Computed values

## Rh (rhodium) (Fm-3m, No. 225), cleavage fracture on a (111) plane decorated with Ta_Rh substitutional defects, tantalum sheet concentration 4.0/nm², equivalent to 1 in every 4 primitive planar cells, neutral supercell, split at an interlayer distance of 2.19 Å and then relaxed, Ta on the exposed face
r2SCAN meta-GGA results
remark: r2SCAN probably overstates the clean faces' magnetism
q_Bader(Ta): 1.43 e
closest Ta-Rh contact: 2.625 Å
signed perpendicular distance Δz of Ta above the outermost atom of the host: -0.05 Å

## RuAl (ruthenium aluminide) (Pm-3m, No. 221), vacancy-assisted Ta migration, initial configuration Ta on Ru site plus V(Ru), ground-state pair has Ta shifted to the Al site
r2SCAN meta-GGA results
Bader charge of Ta in the lowest-energy configuration: 1.19 e
Ta magnetic moment in the lowest-energy configuration: 0 Bohr magnetons
ground-state relaxation volume: 5.2 Å3
shortest Ta–Ru interatomic distance in the most stable configuration: 2.53 Å
shortest Ta–Al interatomic distance in the most stable configuration: 2.77 Å

## Ta_i in amorphous W64B20N16, seeded in the largest open-volume sites and relaxed, site-averaged
r2SCAN meta-GGA results
remark: a learned potential made the glass
net atomic charge of Ta at its resting site from Bader analysis: 1.30 e
Bader volume of Ta at its equilibrium site: 12.4 Å3
magnetic moment of Ta at its equilibrium site: 0 Bohr magnetons
d_NN of Ta at its relaxed site: 2.10 Å

## Ti2CN (I41/amd), added Ta atom, an ordered alloy, having taken the site of one Ti, which it pushed off
r2SCAN meta-GGA results
q_Bader(Ta): 2.09 e
atomic magnetic moment of tantalum: 0 Bohr magnetons
V_rel: 24.8 Å3
closest Ta-C contact: 2.12 Å
closest Ta-N contact: 2.14 Å